{"formula": "tetragonal Y2PdIn8", "sg": "P4/mmm", "case": "tin dopant on an indium site (site 1 of 3), substituted fraction x = 1/24", "xc": "HSE06", "density of states within about 0.4 eV of the Fermi level [states/eV per atom]": 0.310}
{"formula": "tetragonal Sc2VRh5B2", "sg": "P4/mbm", "case": "neutral rhodium vacancy (4-fold site), 40-atom simulation cell", "xc": "LDA", "density of states within about 0.4 eV of the Fermi level [states/eV per atom]": 0.625, "spin polarisation near the Fermi level [%]": 24.94, "net spin moment of the cell [μB]": 3.428, "largest spin moment on one atom [μB]": 0.758}
{"formula": "cubic YZr3N4", "sg": "Pm-3m", "xc": "optB88-vdW", "density of states within about 0.4 eV of the Fermi level [states/eV per atom]": 0.297}
{"formula": "tetragonal SrMgAu5", "sg": "I-4m2", "xc": "optB88-vdW", "density of states within about 0.4 eV of the Fermi level [states/eV per atom]": 0.333}